When the V_Sn^{0} defect (8-fold site) in In5Ga2Sn4 in C2/m (simulation box of 33 atoms) is calculated with DFT-PBEsol, the average DOS within approximately ±0.4 eV of the Fermi level is 0.472 states/eV per atom.

When IrCoGa2 in Fm-3m is calculated with BEEF-vdW, the average DOS within approximately ±0.4 eV of the Fermi level is 0.486 states/eV per atom, the spin polarisation of the electronic states near the Fermi level is 17.55 % and the largest local magnetic moment (spin contribution) is 0.310 μ_B.

We ran DFT-PBEsol on the (110) Pb3SnSe4 surface in P4/mmm (9.1 Å thick layer) (remark: doubtful) and found that its surface formation energy is 0.25 J m-2.

We ran DFT (LDA) on a (11-20)-cut slab of MgCu2Se2 (≈8-Å-thick layer with the outermost Se substituted by Te, indices in the ordered crystal's lattice basis) and found that its ionization potential (IP) is 4.60 eV.

We ran DFT-PBEsol on the In_Cu^{0} defect (site 2 of 2) in Cu6Zn6In in C2/m (simulation box of 26 atoms) and found that its average DOS within approximately ±0.4 eV of the Fermi level is 0.224 states/eV per atom.

We ran DFT (LDA) on BaMgSeSO8 in R3 and found that its CBM effective mass is 0.70 m_0.

When the (11-20) surface of CsBiSTe in R3m (13.0 Å film) is calculated with DFT-HSE06, the average nearest-neighbour interatomic distance is 2.879 angstrom, the extent of the slab's atomic coordinates along the surface normal is 12.44 angstrom and the shortest interatomic contact is 2.532 angstrom.

When CdSbP in C2 is calculated with r2SCAN+SOC (remark: doubtful), the directionally averaged hole effective mass (harmonic mean) is 0.203 m_0.

When Zr8Au in I4/mmm is calculated with DFT-HSE06, the average DOS within approximately ±0.2 eV of the Fermi level is 0.979 states/eV per atom.

We ran DFT-r2SCAN on the Na_Zr defect in t-ZrO2 (1-in-8 replacement) and found that its total spin moment ms of the cell is 3 μ_B and its largest local magnetic moment (spin contribution) is 0.294 μ_B.

When the (11-20) CsReF6 surface in R-3 (8.0 Å thick layer) is calculated with DFT-HSE06, the calculated Eg is 2.06 eV.

When vanadium replacing arsenic in Cu3AsS4 in P-43m (1-in-4 replacement) is calculated with HSE12s (remark: doubtful: the average over energy may be far from the value at the Fermi level itself, and can even change the other way), the average DOS within approximately ±0.4 eV of the Fermi level is 0.010 states/eV per atom.